## 4H-SiC (P6₃mc), complex formed by a substitutional F impurity at the C site and antisite C on the Si sublattice, 4H polytype, charge +2, spin 1/2, on the hexagonal site of Si and the quasi-cubic site of C, about Cs symmetry, nucleus: Si with 4 C at 1.88 to 1.93 Å, 3.03 Å from the atom with the most spin, mean of 2 alike
DD-PBE0 on HSE06 geometries results
remark: the isotropic part lacks core polarization
isotropic ²⁹Si hyperfine coupling a: -30.6 MHz
axial ²⁹Si hyperfine coupling b (A∥ = a + 2b): -1.68 MHz

## c-Si, complex formed by S on a lattice site and S on a lattice site, charge +1, spin 1/2, about D3d symmetry, nucleus: Si with 4 Si at 2.35 to 2.37 Å, 2.36 Å from the atom with the most spin, mean of 12 alike
hybrid DFT (HSE06) results
remark: probably depends on the cell's size; sensitive to the k-mesh; the isotropic part lacks core polarization
isotropic ²⁹Si hyperfine coupling a: 3.27 MHz
axial ²⁹Si hyperfine coupling b (A∥ = a + 2b): -0.33 MHz

## beta-Si₃N₄, substitutional Pb impurity at the Si site, charge -1, spin 1/2, about Cs symmetry, nucleus: Si with 4 N at 1.70 to 1.73 Å, 5.89 Å from the atom with the most spin, mean of 2 alike
PBEsol on HSE06 geometries results
remark: this charge is never the stable one; the isotropic part lacks core polarization
isotropic ²⁹Si hyperfine coupling a: -12.4 MHz
axial ²⁹Si hyperfine coupling b (A∥ = a + 2b): -0.52 MHz